DFT results

Formula & System & Method & Remark & Result \\
\hline
Si$_{28}$B$_{6}$P$_{4}$O$_{75}$ model of BPSG with three B and two P for every 14 Si & reaction Si-O + H2 → Si-H + H-O of one molecule with one Si-O bond, representative scissile bond of 1.62 Å, attacked Si center 4-fold coordinated by O, departing O 2-fold by Si with a bond angle of 143° & transition-state theory on r2SCAN+rVV10 & not checked against measurements; the glass is a bond-switching model; may be several orders of magnitude too high; a higher saddle may lie on the way; no tunnelling or back reaction & decadic logarithm of the rate coefficient in s⁻¹ for a molecule in the site neighbouring the bond at 25 °C -34.2; common logarithm of the rate per bond in s⁻¹ at sorption equilibrium with 1 bar of gas at 25 °C -40.6 \\
PSG with a 1:8 P:Si atomic ratio (modeled as Si$_{32}$P$_{4}$O$_{74}$) & reaction P-O + NH3 → P-NH2 + H-O of one molecule with one P-O bond, one typical site, d(P–O) = 1.57 Å, ∠P–O–Si = 134°, attacked P coordination 4 O, leaving O coordination 1 P + 1 Si & transition-state theory on r2SCAN+rVV10 & not checked against measurements; the glass is a bond-switching model; may be several orders of magnitude too high; the highest of 2 saddles; the H passes by way of another atom; a higher saddle may lie on the way; no tunnelling or back reaction & decadic logarithm of the rate coefficient in s⁻¹ for a molecule in the site neighbouring the bond at 25 °C -19.0; common logarithm of the rate per bond in s⁻¹ at sorption equilibrium with 1 bar of gas at 25 °C -19.1 \\
methylated silica glass (SiCOH) with three Si atoms for every two methyl groups (simulation cell Si$_{27}$C$_{18}$O$_{45}$H$_{54}$) & reaction Si-O + HF → Si-F + H-O of one molecule with one Si-O bond, one representative site, d(Si–O) = 1.63 Å, ∠Si–O–Si = 145°, attacked Si bound to 3 O + 1 C, leaving O to 2 Si & transition-state theory on r2SCAN+rVV10 & not checked against measurements; the glass is a bond-switching model; may be several orders of magnitude too high; no tunnelling or back reaction & decadic logarithm of the rate coefficient in s⁻¹ for a molecule in the site neighbouring the bond at 25 °C -10.0; common logarithm of the rate per bond in s⁻¹ at sorption equilibrium with 1 bar of gas at 25 °C -10.5 \\
the gas-phase reaction SiH3N(C(CH3)(NCH3))(CH3) → SiHN(C(CH3)(NCH3))(CH3) + H2 & - & transition-state theory on ωB97M-V//PBE0-D3(BJ) with Lindemann falloff & this method missed its lab check on main-group rates & log10 of the first-order rate constant in s⁻¹ at 300 °C under 100 Pa of N$_{2}$ -8.5 \\
F diffusion away from the bulk at the Si-terminated CoSi$_{2}$(111) surface & F overlayer of areal density 10.1 nm⁻² (5 atoms per cell), most weakly held atom rising from its optimal site 2.58 to 5.16 Å beneath the surface to its optimal site no more than 2.58 Å beneath it, remainder left adsorbed & RPBE + harmonic transition-state theory on rescaled rev-vdW-DF2 geometries and vibrations & not checked against measurements; the thin clean slab is slightly more stable with its upper planes slid & log10 of the rate coefficient in 1/s at 200 °C 8.1; log10 of the rate coefficient in 1/s at 300 °C 8.9; log10 of the rate coefficient in 1/s at 400 °C 9.5 \\
hydrogenated amorphous silicon carbide (a-SiC:H, 42 at.% H, Si$_{40}$C$_{44}$H$_{60}$ cell) & reaction Si-CH3 + NH3 → Si-NH2 + CH4 of one molecule with one Si-CH3 bond, at one 1.86 Å bond picked for a low product, with the attacked Si bonded to 4 C, and the leaving C to 3 H and 1 Si at angles of 107°, 113° and 114° to the bond & transition-state theory on r2SCAN+rVV10 & not checked against measurements; the glass is a bond-switching model; may be several orders of magnitude too high; no tunnelling or back reaction & decadic logarithm of the rate coefficient in s⁻¹ for a molecule in the site neighbouring the bond at 25 °C -29.4; common logarithm of the rate per bond in s⁻¹ at sorption equilibrium with 1 bar of gas at 25 °C -45.4 \\
inward N diffusion at Rh(100) & θ_N = 1.7 atoms/nm², lowest surface minimum → lowest subsurface minimum ≤ 2.15 Å deep & r2SCAN+rVV10 + harmonic transition-state theory on rescaled rev-vdW-DF2 geometries and vibrations & - & log10 of the rate coefficient in 1/s at 200 °C -5.6; log10 of the rate coefficient in 1/s at 300 °C -2.5; log10 of the rate coefficient in 1/s at 400 °C -0.2 \\
gas-phase reaction W(CH3)6 → W(CH2)(CH3)4 + CH4 & - & transition-state theory on PBE0-D3(BJ) with Lindemann falloff & the same calculation in ωB97M-V missed its lab check on main-group rates & log10 of the first-order rate constant in s⁻¹ at 300 °C under 100 Pa of N$_{2}$ 1.0 \\
gas-phase reaction Si(CH3)3(N(CH3)2) → Si(CH2)(CH3)(N(CH3)2) + CH4 & - & transition-state theory on ωB97M(2)//PBE0-D3(BJ) with Lindemann falloff & the same calculation in ωB97M-V missed its lab check on main-group rates & log10 of the first-order rate constant in s⁻¹ at 300 °C under 100 Pa of N$_{2}$ -18.8 \\
gas-phase reaction CH2CHCHCH2 → CH2CCCH2 + H2 & - & transition-state theory on PBE0-D3(BJ) with Lindemann falloff & the same calculation in ωB97M-V missed its lab check on main-group rates & log10 of the first-order rate constant in s⁻¹ at 300 °C under 100 Pa of N$_{2}$ -28.7 \\
migration of the O atom deeper into Mo$_{3}$Si at its Si-terminated (110) surface & θ_O = 1.5 atoms/nm², lowest surface minimum → lowest subsurface minimum ≤ 2.15 Å deep & RPBE + harmonic transition-state theory on rescaled rev-vdW-DF2 geometries and vibrations & not checked against measurements & log10 of the rate coefficient in 1/s at 200 °C -20.1; log10 of the rate coefficient in 1/s at 300 °C -14.4; log10 of the rate coefficient in 1/s at 400 °C -10.3 \\
inward diffusive transport of S at the mixed Ni–Si termination of NiSi(111) & axes b < a < c, 1.3 S atoms/nm², from its most stable site on the surface to that up to 2.15 Å deep & rev-vdW-DF2 + harmonic transition-state theory & not checked against measurements; rough, as the saddle is mainly a motion of other atoms; the saddle leads to a state with a displaced host atom & log10 of the rate coefficient in 1/s at 200 °C -33.1; log10 of the rate coefficient in 1/s at 300 °C -25.1; log10 of the rate coefficient in 1/s at 400 °C -19.5 \\
amorphous Si$_{36}$N$_{22}$C$_{28}$H$_{54}$ (SiCN:H, [H] = 39 at.%) & reaction Si-H + NH3 → Si-NH2 + H2 of one molecule with one Si-H bond, a single 1.49 Å bond taken as typical, Si under attack has 2 Si–H and 2 Si–C bonds, leaving H is bonded to 1 Si & transition-state theory on r2SCAN+rVV10 & not checked against measurements; the glass is a bond-switching model; may be several orders of magnitude too high; no tunnelling or back reaction & decadic logarithm of the rate coefficient in s⁻¹ for a molecule in the site neighbouring the bond at 25 °C -22.2 \\
Si$_{2}$N$_{2}$O in the amorphous state & reaction Si-O + HBr → Si-Br + H-O of one molecule with one Si-O bond, one representative site, d(Si–O) = 1.63 Å, ∠Si–O–Si = 135°, attacked Si bound to 2 O + 2 N, leaving O to 2 Si & transition-state theory on r2SCAN+rVV10 & not checked against measurements; a learned potential made the glass; may be several orders of magnitude too high; the highest of 2 saddles; no tunnelling or back reaction & decadic logarithm of the rate coefficient in s⁻¹ for a molecule in the site neighbouring the bond at 25 °C 8.6; common logarithm of the rate per bond in s⁻¹ at sorption equilibrium with 1 bar of gas at 25 °C -56.6 \\
amorphous MgSiO3 & reaction Si-O + HF → Si-F + H-O of one molecule with one Si-O bond, at one 1.62 Å bond picked as typical, with the attacked Si bonded to 4 O, and the leaving O to 1 Si and 2 Mg at angles of 98° and 130° to the bond & transition-state theory on r2SCAN+rVV10 & not checked against measurements; a learned potential made the glass; other bonds change too; the search is unsure in glasses with a metal; the highest of 2 saddles; includes the molecule's move from another atom, where it may react more easily; rough, as the saddle's unstable mode wasn't resolved; no tunnelling or back reaction & decadic logarithm of the rate coefficient in s⁻¹ for a molecule in the site neighbouring the bond at 400 °C -6.9; decadic logarithm of the rate coefficient in s⁻¹ for a molecule in the site neighbouring the bond at 900 °C 1.5 \\
gas-phase reaction cyclo[CH2CH2CH2CH2CH2CH2CHCH] → cyclo[CH2CH2CH2CH2CHCHCHCH] + H2 & - & transition-state theory on ωB97M(2)//PBE0-D3(BJ) with Lindemann falloff & the same calculation in ωB97M-V missed its lab check on main-group rates & log10 of the first-order rate constant in s⁻¹ at 300 °C under 100 Pa of N$_{2}$ -12.8 \\
diffusion of subsurface H toward the Ir(111) surface & H areal density 1.7 nm⁻², initial state: most stable site 2.15–4.3 Å deep, final state: most stable subsurface site ≤ 2.15 Å deep, no tunneling & rev-vdW-DF2 + harmonic transition-state theory & - & log10 of the rate coefficient in 1/s at 200 °C 6.9; log10 of the rate coefficient in 1/s at 300 °C 7.9; log10 of the rate coefficient in 1/s at 400 °C 8.7 \\
inward diffusion of H at the Al-terminated γ-TiAl(110) surface & indices of the four-atom cell, 1.5 H atoms/nm², from its most stable site on the surface to that up to 2.15 Å deep, no tunneling & r2SCAN+rVV10 + harmonic transition-state theory on rescaled rev-vdW-DF2 geometries and vibrations & not checked against measurements; the slab may have a lower magnetic state & log10 of the rate coefficient in 1/s at 200 °C 1.9; log10 of the rate coefficient in 1/s at 300 °C 3.9; log10 of the rate coefficient in 1/s at 400 °C 5.3 \\
inward diffusion of N at the Al-terminated θ-CuAl2(001) surface & 1.4 N atoms/nm², from its most stable site up to 2.15 Å deep to that 2.15 to 5 Å deep & BEEF-vdW + harmonic transition-state theory on rescaled rev-vdW-DF2 geometries and vibrations & not checked against measurements & log10 of the rate coefficient in 1/s at 200 °C 5.0; log10 of the rate coefficient in 1/s at 300 °C 6.4; log10 of the rate coefficient in 1/s at 400 °C 7.4 \\
the gas-phase reaction Al(CH3CH(CH2)CH3)2F → AlH(CH3CH(CH2)CH3)F + CH3C(CH2)CH3 & - & transition-state theory on PBE0-D3(BJ) with Lindemann falloff & the same calculation in ωB97M-V missed its lab check on main-group rates; the saddle lies below the separated products & log10 of the first-order rate constant in s⁻¹ at 300 °C under 100 Pa of N$_{2}$ 2.5 \\
gas-phase reaction Si(CH3)3(OC(CH3)(CHC(CH3)(O))) → Hacac + Si(CH2)(CH3)2 & Hacac: acetylacetone (enol) & transition-state theory on ωB97M(2)//PBE0-D3(BJ) with Lindemann falloff & the same calculation in ωB97M-V missed its lab check on main-group rates & log10 of the first-order rate constant in s⁻¹ at 300 °C under 100 Pa of N$_{2}$ -14.3 \\
outward diffusion of F at the Si-terminated C54-TiSi2(111) surface & axes a < b < c, the most weakly bound atom of an adsorbed layer of 10.3 F atoms/nm² (7 per cell), with the others left on the surface, from its most stable site 2.15 to 4.3 Å deep to that up to 2.15 Å deep & RPBE + harmonic transition-state theory on rescaled rev-vdW-DF2 geometries and vibrations & not checked against measurements; the clean surface is partly reconstructed; the layer reconstructs the surface, and other reconstructions may be lower; metastable, as a structure with a displaced host atom lies lower; the saddle leads to a state with a displaced host atom & log10 of the rate coefficient in 1/s at 200 °C 11.1; log10 of the rate coefficient in 1/s at 300 °C 11.4; log10 of the rate coefficient in 1/s at 400 °C 11.7 \\
amorphous HfSiO4 & reaction Si-O + H2O → Si-OH + H-O of one molecule with one Si-O bond, at one 1.62 Å bond picked as typical, with the attacked Si bonded to 4 O, and the leaving O to 2 Si at an angle of 133° to the bond & transition-state theory on r2SCAN+rVV10 & not checked against measurements; a learned potential made the glass; may be several orders of magnitude too high; the search is unsure in glasses with a metal; no tunnelling or back reaction & decadic logarithm of the rate coefficient in s⁻¹ for a molecule in the site neighbouring the bond at 25 °C -17.1; common logarithm of the rate per bond in s⁻¹ at sorption equilibrium with 1 bar of gas at 25 °C -17.9 \\
FSG dielectric (SiOF) with [F] = 7 at.% (Si$_{36}$F$_{8}$O$_{68}$) & reaction Si-F + H2 → Si-H + HF of one molecule with one Si-F bond, one typical 1.58 Å bond, first coordination shell of the target Si: 1 × F at 1.58 Å and 3 × O at 1.61, 1.61, 1.61 Å, leaving F 1-fold coordinated by Si & transition-state theory on r2SCAN+rVV10 & not checked against measurements; the glass is a bond-switching model; may be several orders of magnitude too high; no tunnelling or back reaction & decadic logarithm of the rate coefficient in s⁻¹ for a molecule in the site neighbouring the bond at 25 °C -35.7; common logarithm of the rate per bond in s⁻¹ at sorption equilibrium with 1 bar of gas at 25 °C -37.7 \\
gas-phase reaction SiI3OCH3 → SiHI3 + HCHO & - & transition-state theory on PBE0-D3(BJ) with Lindemann falloff & the same calculation in ωB97M-V missed its lab check on main-group rates & log10 of the first-order rate constant in s⁻¹ at 300 °C under 100 Pa of N$_{2}$ -15.6 \\
migration of the F atom deeper into TaSi$_{2}$ at its Si-terminated (10$\bar{1}$2) surface & 1.0 F/nm², most stable site at depth ≤ 2.15 Å → most stable site at 2.15–4.3 Å depth & BEEF-vdW + harmonic transition-state theory on rescaled rev-vdW-DF2 geometries and vibrations & not checked against measurements; a host atom moved far off its site; the saddle leads to a state with a displaced host atom & log10 of the rate coefficient in 1/s at 200 °C -0.4; log10 of the rate coefficient in 1/s at 300 °C 1.9; log10 of the rate coefficient in 1/s at 400 °C 3.5 \\
outward diffusion of C at the Nb(110) surface & 1.6 C atoms/nm², from its most stable site 2.15 to 4.3 Å deep to that up to 2.15 Å deep & rev-vdW-DF2 + harmonic transition-state theory & - & log10 of the rate coefficient in 1/s at 200 °C -5.4; log10 of the rate coefficient in 1/s at 300 °C -2.2; log10 of the rate coefficient in 1/s at 400 °C 0.1 \\
inward diffusion of N at the Mo(110) surface & the most weakly bound atom of an adsorbed layer of 10.7 N atoms/nm² (6 per cell), with the others left on the surface, from its most stable site up to 2.15 Å deep to that 2.15 to 4.3 Å deep & BEEF-vdW + harmonic transition-state theory on rescaled rev-vdW-DF2 geometries and vibrations & not checked against measurements & log10 of the rate coefficient in 1/s at 200 °C -5.5; log10 of the rate coefficient in 1/s at 300 °C -2.3; log10 of the rate coefficient in 1/s at 400 °C 0.0 \\
gas-phase reaction Zn(iPr-amd)(C2H5) → ZnH(iPr-amd) + C2H4 & iPr-amd: N,N'-diisopropylacetamidinate & transition-state theory on ωB97M-V//PBE0-D3(BJ) with Lindemann falloff & this method missed its lab check on main-group rates & log10 of the first-order rate constant in s⁻¹ at 300 °C under 100 Pa of N$_{2}$ -5.0 \\
non-crystalline SiBCN with 8 atom % H (represented by Si$_{28}$B$_{24}$N$_{54}$C$_{8}$H$_{10}$) & reaction Si-N + HF → Si-F + H-N of one molecule with one Si-N bond, one typical site: 1.74 Å bond, attacked Si with 4 N neighbors, leaving N with 1 B and 2 Si neighbors, angles to the bond 116° and 121° & transition-state theory on r2SCAN+rVV10 & not checked against measurements; the glass is a bond-switching model; other bonds change too; this glass's gap and easiest reactions may be those of defects; the attacked bond doesn't fully break; no tunnelling or back reaction & decadic logarithm of the rate coefficient in s⁻¹ for a molecule in the site neighbouring the bond at 400 °C 8.0; common logarithm of the rate per bond in s⁻¹ at sorption equilibrium with 1 bar of gas at 400 °C -0.4; decadic logarithm of the rate coefficient in s⁻¹ for a molecule in the site neighbouring the bond at 900 °C 10.1; common logarithm of the rate per bond in s⁻¹ at sorption equilibrium with 1 bar of gas at 900 °C 2.1 \\
gas-phase reaction Al(N(CH3)2)2(acac) → Al(CH3C(O)CHC(CH2)O)(N(CH3)2) + HN(CH3)2 & acac: acetylacetonate & transition-state theory on PBE0-D3(BJ) with Lindemann falloff & the same calculation in ωB97M-V missed its lab check on main-group rates; the saddle lies below the separated products & log10 of the first-order rate constant in s⁻¹ at 300 °C under 100 Pa of N$_{2}$ 1.4 \\
the gas-phase reaction SiH4 → SiH2 + H2 & - & transition-state theory on PBE0-D3(BJ) with Lindemann falloff & the same calculation in ωB97M-V missed its lab check on main-group rates; the saddle lies below the separated products & log10 of the first-order rate constant in s⁻¹ at 300 °C under 100 Pa of N$_{2}$ -10.2 \\